Calculated properties

SiH3(ads) on N(CH3)2-precovered Mo(110) with a N(CH3)2 areal density of 2.7 × 10^14 cm⁻², lateral cell area: 1.12 nm²; r²SCAN+rVV10//rev-vdW-DF2 (remark: the same calculation in rev-vdW-DF2 missed its lab check on clean surfaces); formation energy ΔE_f with respect to gaseous SiH4 and H2: -2.49 eV; shift in adsorption energy vs. the clean surface (positive if weaker): -0.13 eV
orthorhombic Hf3Cu4Si4 (Immm), crystal structure from r²SCAN, cell edges a, b, c in order of increasing length; r²SCAN + SOC + Boltzmann transport with a constant mean free path (remark: the same calculation in r2SCAN missed its lab check); 295 K Hall concentration (unsigned, from the mean Hall coefficient): 2.41 ×10²² cm⁻³; μ_Hall/ℓ (T = 295 K, MFP ℓ in nm): 1.44 cm²/Vs